With ωB97M-V//r2SCAN+rVV10, we obtain for the etch step (*Si)2(*SiCl)SiCl + HCl(g) → (*Si)(*SiCl)SiCl2 + *SiH (HCl breaking the Si-Si back bond) on Si(100)-(2×1), with one Cl on each dimer atom (1.18 nm² cell) (remark: not checked against measurements) an adsorption energy before reaction (negative if bound) of -0.16 eV and a ΔE from the separated reactants to the product of 0.03 eV.

With one-shot HSE06 on r2SCAN+rVV10 orbitals and geometries, we obtain for a vacuum-separated ZrO2 (001) slab containing 6 cation planes and constructed from the non-centrosymmetric orthorhombic structure (space group Pca2_1) (polar axis ∥ c, H2O adsorbed on both sides (1 per side per 27 Å² cell), the positive side losing 1 H⁺ per cell to the negative side) (remark: this method missed its lab check; sensitive to the arrangement of H; the k-mesh can miss a band edge) an E_vac − E_VBM(bulk) at the positive polar surface of 7.54 eV and a depth of the bulk valence band maximum below the vacuum level of the negative polar face of 6.56 eV.

With optB88-vdW//rev-vdW-DF2, we obtain for the (011) surface of orthorhombic Rh2Si (Pnma, orthorhombic) (outer planes as cut: Rh2/Rh2/Rh2/Rh2 at depths of 0.0/0.9/1.3/2.2 Å, axes: 5.5 × 3.9 × 7.4 Å) (remark: not checked against measurements) a workfunction of 4.7 eV.

With DFT (r2SCAN), we obtain for the (22-41) twin boundary in WC-type TaN (remark: not checked against measurements) a work of separation relative to the crystal's relaxed free surfaces of 3.73 J/m2 and an ideal brittle fracture energy of the perfect lattice on the GB planes of 6.84 J/m2.

Calculations on a C atom (in a molecule with no bond to the surface; bonded to 3 H and C) of intact adsorbed butanal on a-SiO2 functionalized with OH at 4.1 groups/nm² (adsorption density 0.69 nm⁻²) with HSE06 ΔSCF on r2SCAN+rVV10 geometries (remark: its lab check passed, but had no case like this; one small patch, and a learned potential made the glass; the surface is metastable, as it has a lower form; at best metastable, as a reacted form is lower) yield a C 1s core ionization energy (relative to the vacuum level of the surface with no adsorbate, calibrated using one experimental peak) of 289.92 eV.

With PBEsol on HSE06 geometries, we obtain for the P vacancy in 3C-GaP (charge +2, spin 1/2, about C3v symmetry, nucleus: Ga with 3 P at 2.31 Å, with the most spin, mean of 3 alike) (remark: this charge is never the stable one) a ∫(ρ↑ − ρ↓) dV over the atom's Voronoi cell of 0.164 electrons.

Calculations on the solution-phase Si-Si bond oxidation of SiF3-Si(SiH3)3 (Si cluster model, oxidizer: H2O2, solvent: water) (stepwise oxidative pathway, 1 M etchant, 3 added explicit waters) with ωB97M-V/SMD//B3LYP-D4 (remark: this method missed its lab check) yield a reactant complex (RC) electronic energy relative to infinitely separated reactants of -30.7 kJ/mol, an electronic energy of the first saddle point (Si–O bond making with H transfer) relative to the separated-reactant asymptote of -23.5 kJ/mol, an adduct-intermediate electronic energy measured from the reactants at infinite separation of -34.1 kJ/mol, an electronic energy of the second transition state relative to the separated reactants (Si-O forms, Si-Si breaks, O-O breaks and H transfer) of -1.9 kJ/mol and an electronic energy of the post-reaction complex with respect to the separated reactants of -559.2 kJ/mol.

With ωB97M-V//ωB97X-D3(BJ), we obtain for the gas-phase dissociative ionization e⁻ + HfCl2(NMe2)2 → HfCl(NMe2)2⁺ + Cl + 2 e⁻ (remark: not checked against measurements) a thermodynamic threshold energy at 0 K of 11.49 eV.

Calculations on gaseous YCl (name: yttrium monochloride) with ωB97X-D3(BJ) yield a net atomic charge of yttrium in the Hirshfeld scheme of 0.28 e and a net atomic charge of chlorine in the Hirshfeld scheme of -0.28 e.

With r2SCAN+rVV10, we obtain for the reaction Mo(NtBu)2(NMe2)2 → Mo(NtBu)2(NMe2)* + NMe2* (Mo(NtBu)2(NMe2)2 = bis(tert-butylimido)bis(dimethylamido)molybdenum) at a full inhibitor layer of aniline (bound by aniline → C6H6N* + ½ H2; 2.0 per nm²), less one molecule per cell, on bare W(110) (1.48 nm² cell) (remark: not checked against measurements) a transition-state energy relative to the separated reactants of -2.11 eV, a surface reaction barrier starting from the adsorbed state of 0.45 eV, a ΔE‡ shift of the TS level by the inhibitor (inhibited − uninhibited, best site on each) of 3.33 eV and an energy change of reaction from isolated reactants to adsorbed products of -3.29 eV.

With r2SCAN+rVV10, we obtain for a vacuum-separated Hf0.5Zr0.5O2 (110) slab containing 8 cation planes and constructed from the non-centrosymmetric orthorhombic structure (space group Pca2_1) (c is the polar axis, cation planes alternate between Hf and Zr, 1×2 surface unit cell, nothing adsorbed) (remark: this method missed its lab check) a percent change in the distance between cation planes 1 and 2 with respect to the bulk (counting inward from each surface and averaging the two) of -17.8 %, a percent change in the distance between cation planes 2 and 3 with respect to the bulk (counting inward from each surface and averaging the two) of 8.1 %, a percent change in the distance between cation planes 3 and 4 with respect to the bulk (counting inward from each surface and averaging the two) of -5.9 % and a percent change in the distance between cation planes 4 and 5 with respect to the bulk (counting inward from each surface and averaging the two) of 3.5 %.

With ωB97M-V//PBE0-D3(BJ), we obtain for the gas-phase reaction BH2(OMe) → BH + MeOH (remark: not checked against measurements; the saddle lies below the separated products) an enthalpy of activation at 298 K (one step) of 454.5 kJ/mol, a Δ‡G (one step, 298 K, 1 bar) of 451 kJ/mol, a Δ‡G (one step, 500 K, 1 bar) of 448 kJ/mol and a Δ‡G (one step, 700 K, 1 bar) of 446 kJ/mol.

With RPBE//rev-vdW-DF2, we obtain for the formation of NH2* and HCl* from NH3* and Cl* on the Si-terminated (011) facet of IrSi (unit cell with b < a < c) a transition-state energy relative to the separately adsorbed reactants of 1.35 eV.

With ωB97M-V//ωB97X-D3(BJ), we obtain for gaseous SeO(OH)2 (name: dihydroxooxoselenium) an O 2p character of the vertically ionized orbital of 84 %, a Se 4p character of the vertically ionized orbital of 6 %, a Se 4s character of the vertically ionized orbital of 5 % and an rms radius of the hole orbital for vertical ionization of 1.5 Å.

Calculations on an O atom (bonded to 2 In and 2 Zn; 2.70 Å from the defect) at interstitial H (charge -1; as H on metal; nearest metals Zn at 1.7 Å, In at 2.0 Å, In at 3.0 Å, Zn at 3.1 Å and In at 3.5 Å) in In-Ga-Zn oxide (amorphous, 5:1:3 metal atomic ratio) with LAK on r2SCAN geometries (remark: such values missed their lab check; a learned potential made the glass; usually not the lowest form at this charge) yield an oxygen-17 quadrupolar coupling C_Q of 3.42 MHz.

With DFT (r2SCAN), we obtain for an O atom (bonded to 3 In and 1 Ga; 3.33 Å from the defect) at interstitial H (charge -1; as a hydroxyl; nearest metals Ga at 2.7 Å, Zn at 2.7 Å, In at 2.9 Å, In at 2.9 Å and In at 3.1 Å) in In-Ga-Zn oxide (amorphous, 2:2:1 metal atomic ratio) (remark: such values missed their lab check; a learned potential made the glass; metals trap two of the electrons, and in HSE06 such forms are almost never as stable as charge +1) an oxygen-17 quadrupolar coupling C_Q of 3.80 MHz and an EFG asymmetry parameter η of 0.75.

Calculations on tetragonal CsAgCl3 (I4/mmm, tetragonal) (r2SCAN-relaxed structure) with r2SCAN + spin-orbit coupling + Boltzmann transport with a constant mean free path (remark: the same calculation in r2SCAN missed its lab check; without dispersion, so weakly bound layers or chains may lie too far apart; the mean Hall coefficient's sign depends on the scattering that is assumed; so anisotropic that a polycrystal's value can lie far from the mean) yield a low-field Hall coefficient R_0 for H ∥ a at T = 295 K of 21.3 ×10⁻¹⁰ m³/C, an ordinary Hall resistivity per unit field ρ_H/B at 295 K for weak B along c (negative for electron-like conduction) of -52.8 ×10⁻¹⁰ m³/C and a low-field ordinary Hall constant at 295 K, averaged over field directions (positive if hole-like) of -3.40 ×10⁻¹⁰ m³/C.

With optB88-vdW//r2SCAN+rVV10, we obtain for the reaction Ru(tmm)(CO)3 → C7H5O3Ru* + H* (by C-H scission, and then H2O leaves to the gas; Ru(tmm)(CO)3 = tricarbonyl(trimethylenemethane)ruthenium) at a full inhibitor layer of acetic acid (bound by AcOH + OH* → C2H3O2* + H2O; 5.7 per nm²), less one molecule per cell, on wurtzite CoO(0001) with 5.7 bridging OH per nm² (a model of native cobalt oxide) (simulation cell cross-section 1.40 nm²) (remark: not checked against measurements; this method nearly closes the oxide's gap) an energy change of reaction from isolated reactants to adsorbed products of 0.15 eV and an overall reaction energy, separated reactants to separated products of 0.90 eV.

Calculations on a vacuum-separated HfO2 (111) slab containing 5 cation planes and constructed from the non-centrosymmetric orthorhombic structure (space group Pca2_1) (polar c axis, coverage of 4 HF per 45 Å² on each face) with PBEsol on r2SCAN+rVV10 geometries (remark: not checked against measurements; includes the effect of the field from its faces' net charge) yield a surface excess energy per unit area relative to the parent crystal and gaseous HF at 0 K, averaged over both sides of -0.792 J/m2, an excess energy over the bulk monoclinic (P21/c) polymorph and free HF molecules at 0 K of -162.0 meV per cation and a [E(slab + n HF) − E(bare slab) − n E(HF)]/n of -1.552 eV.

Calculations on Co dissolved in cubic Ir (Fm-3m, cubic) with DFT (r2SCAN) (remark: this method missed its lab check on differences between solutes) yield an activation energy for vacancy-mediated diffusion at equilibrium, referenced to the most stable site of 4.05 eV.

Calculations on the reaction Ta((CH3)3CN)(N(CH3)2)2* → Ta((CH3)3CN)(N(CH3)2)* + N(CH3)2* on Al-terminated Al3Ta(110) with harmonic transition-state theory on r2SCAN+rVV10//rev-vdW-DF2 (remark: the same calculation in rev-vdW-DF2 missed its lab check on barriers) yield a log10 k_f(200 °C) in s⁻¹ of 5.5, a log10 k_f(300 °C) in s⁻¹ of 6.8, a log10 k_f(400 °C) in s⁻¹ of 7.8 and a base-10 logarithm of the per-site reverse rate constant in s⁻¹ at 300 °C and unit coverages of 3.5.

Calculations on an O atom (bonded to 3 In; 3.09 Å from the defect) at interstitial H (charge +1; as a hydroxyl; nearest metals Ga at 2.5 Å, Zn at 2.6 Å, Zn at 2.7 Å, In at 2.7 Å and Zn at 3.1 Å) in amorphous InGaZnO4 with LAK on r2SCAN geometries (remark: such values missed their lab check; a learned potential made the glass) yield an oxygen-17 quadrupolar coupling C_Q of 4.04 MHz.

Calculations on complex of Nb_Mo and a nearby H adatom in unsupported monolayer 2H-MoS2 with hybrid DFT (HSE06) (remark: the same atoms are lower as another defect; a lower bound, as the guest's own compounds aren't counted; not checked against measurements) yield a charge-neutral defect formation energy for molybdenum-rich growth, with niobium from the body-centered cubic metal and hydrogen from H2 gas of -0.38 eV and a charge-neutral defect formation energy for sulfur-rich growth, with niobium from the body-centered cubic metal and hydrogen from H2 gas of -3.30 eV.

Calculations on gaseous TaCl2(OtBu) (name: (tert-butoxo)dichlorotantalum) with ωB97M-V//ωB97X-D3(BJ) (remark: not checked against measurements; spin-contaminated) yield an ionization energy (adiabatic) of 6.75 eV.

Calculations on the gas-phase dissociative electron attachment e⁻ + ZrCp(NMe2) → Zr(NMe2) + Cp⁻ with PBE0-D3(BJ)//ωB97X-D3(BJ) (remark: not checked against measurements; a ground state's spin is unsure) yield a thermodynamic threshold energy at 0 K of 2.84 eV.

With DFT (r2SCAN), we obtain for N at the fcc Cu Σ5 (210)[001] symmetric tilt GB (area per solute atom of 0.86 nm²) (remark: only its sign was checked against measurements) a Rice-Wang ΔW_sep per solute, most favorable free-surface site on either side of the fracture (< 0 embrittling) of -0.43 eV and a segregation-induced change in ideal work of fracture per unit area, solute at its most stable site on either fracture surface of -0.08 J/m2.

With ωB97X-D3(BJ), we obtain for gaseous LaH(OMe)2 (name: hydridodimethoxolanthanum) a net atomic charge of lanthanum in the Hirshfeld scheme of 0.98 e, a partial charge (Hirshfeld) of the lone H on central La of -0.30 e and a q_Hirshfeld per OCH₃ ligand of -0.34 e.

Calculations on the gas-phase dissociative electron attachment e⁻ + InMe2(CH2SiMe3) → InMe2⁻ + CH2SiMe3 with PBE0-D3(BJ)//ωB97X-D3(BJ) (remark: not checked against measurements) yield a thermodynamic threshold energy at 0 K of 1.51 eV.

With r2SCAN-D4//ωB97X-D3(BJ), we obtain for dissociative electron capture by gaseous RuH2(CO) to give RuH(CO)⁻ and atomic hydrogen (remark: not checked against measurements; a ground state's spin is unsure) a thermodynamic threshold energy at 0 K of 2.24 eV.

Calculations on one N2 molecule in a-C:H with 36 at.% H (modeled as C96H54) (lowest-energy site in one cell, centered 2.33 Å from the nearest atom of the pristine glass, shortest contact N–H 2.41 Å) with r2SCAN+rVV10 (remark: not checked against measurements; the glass is a bond-switching model; for the intact gas, which may also react with the glass) yield an energy of solution from the gas phase (negative if energetically favourable) of -0.13 eV and a zero-point energy correction to the solution energy of 0.04 eV.

Calculations on the gas-phase reaction Si(OH)(OtBu)3 + NH3 → Si(NH2)(OH)(OtBu)2 + tBuOH with transition-state theory on PBE0-D3(BJ) (remark: not checked against measurements; the barrier from the reactants' complex may be much higher) yield a log10(k_obs/s⁻¹) under pseudo-first-order conditions, 100 Pa co-reactant, 200 °C of -11.8, a log10(k_obs/s⁻¹) under pseudo-first-order conditions, 100 Pa co-reactant, 300 °C of -9.5 and a log10(k_obs/s⁻¹) under pseudo-first-order conditions, 100 Pa co-reactant, 400 °C of -7.8.

With ωB97M-V//ωB97X-D3(BJ), we obtain for the gas-phase electron-impact dissociative ionization GeF4(PH3) + e⁻ → PH3⁺ + GeF4 + 2e⁻ (remark: not checked against measurements) a thermodynamic threshold energy at 0 K of 9.92 eV.